Computed values

1. Hf2ZrSi3N8 (P1): GGA-PBEsol hole mass (harmonic mean over directions) 1.566 m_e, shear modulus (Hill average) 72.92 GPa, Young's modulus (Hill average) 189.7 GPa, highest zone-centre vibration of the computed cell 893.3 cm⁻¹, energy of mixing from Hf3Si3N8 and Zr3Si3N8 in the R3 structure 0.275 meV/atom, Poisson's ratio (Hill average) 0.301